Simulation summary

PBEsol predicts that HfTiZn₂ in P4mm has an electronic DOS in a window of about ±0.2 eV centered on the Fermi energy of 0.739 states/eV per atom, a mean carrier speed at the Fermi energy of 3.176 10⁵ m/s, a G_Hill of 56.43 GPa, an aggregate Young's modulus Y (VRH) of 145.1 GPa, a second-order elastic constant C11 of 178.5 GPa and a second-order elastic constant C12 of 60.31 GPa. PBEsol predicts that Ni₄SnSiO₈ in F4̄3m has a maximum local spin moment of 1.557 μ_B. LDA predicts that Tl₂HgSiSe₄ in I4̄2m (remark: without LO-TO splitting) has a highest Γ-point phonon frequency of 389 cm-1. PBEsol gives alpha-AgGaO₂ a maximum zone-centre phonon frequency ω_max of the modelled cell of 652.8 cm-1. rSCAN predicts that Cd₄S₃Te in Cm has a theoretical bandgap energy of 0.80 eV. HSE06 predicts that ZrPd2Cu in I4/mmm has an electronic DOS in a window of about ±0.2 eV centered on the Fermi energy of 0.334 states/eV per atom and a mean carrier speed at the Fermi energy of 6.162 10⁵ m/s. PBEsol predicts that AlW₂Mo₅ in I4/mmm has a lowest zone-center optical phonon frequency (negative if imaginary) of 144.3 cm-1. r2SCAN predicts that K2NiF4-type Ba₂SnO₄ (-1% uniaxial deformation along [110]) has an E_strain of 0.848 meV per atom and a uniaxial stress σ (positive in tension) of -1.669 GPa. AM05 predicts that ZnTa₂O₆ in P4₂/mnm (uniaxial [001] strain of +3%, laterally clamped) has a theoretical direct gap Eg,dir of 2.662 eV. Experiment gives unstrained ZnTa2O6 (Pbcn) a band gap of 4.36 eV. HSE06 gives LiInSi2O6 in C222 a ΔHf of -2.51 eV atom⁻¹. r2SCAN predicts that Sr₂Ni₂Ru₂Si₃Ge in C2 ((001)-plane biaxial strain: -0.75%) has a theoretical bandgap energy of 0.00 eV. HSE06 gives Pd₂Se₂IBr₃ in Pm a theoretical bandgap energy of 0.30 eV. PBEsol predicts that Pt3IrSi2 in Cm (remark: doubtful: it relaxed to a cell whose proportions differ from the given one's by over 8%) has an electronic DOS in a window of about ±0.2 eV centered on the Fermi energy of 0.185 states/eV per atom, a G_Hill of 94.43 GPa, an aggregate Young's modulus Y (VRH) of 251.3 GPa, a Drude plasma energy ħω_p averaged over directions of 5.874 eV, a basal-plane Drude plasma energy ħω_p of 5.937 eV and a ħω_p,c of 5.745 eV. r2SCAN predicts that Zn3PI3 in Pm has a volume of 30.0 A^3/atom. MACE-MPA-0 (machine-learned potential) gives LaNiPdAs₂ in I4̄m2 (remark: without LO-TO splitting) a highest Γ-point phonon frequency of 212 cm-1. SevenNet-l3i5+D3(BJ) (machine-learned potential) predicts that half-Heusler HfRhBi has a ΔHf of -0.63 eV atom⁻¹. MS-B86bl gives SrCd₂Sn₂ in I4/mmm (remark: doubtful: it includes the strain energy of another functional's geometry) a ΔHf of -0.35 eV atom⁻¹. rVV10 gives InGa₃Te₃Se in P3m1 a volume of 31.5 A^3/atom. HSE06 predicts that HfNi6Al in P-6m2 (on the lattice of HfNi6Sn) has a theoretical bandgap energy of 0.00 eV. r2SCAN gives BaScAgS₂Te in Cmcm a me* of 0.96 m₀. BEEF-vdW predicts that MgHfAgZn in F4̄3m has a ΔHf of -0.08 eV atom⁻¹. MACE-MPA-0 (machine-learned potential) predicts that Nb2Co3Ni3 in C222 has a K0 of 223 GPa. HSE06 predicts that RbKHgTe in I4̄m2 has a theoretical bandgap energy of 2.48 eV. HSE06 gives Ni₂SnSb in P6̄m2 ((0001)-plane biaxial strain: -1.2%) an electronic DOS in a window of about ±0.2 eV centered on the Fermi energy of 0.360 states/eV per atom and a mean carrier speed at the Fermi energy of 8.726 10⁵ m/s.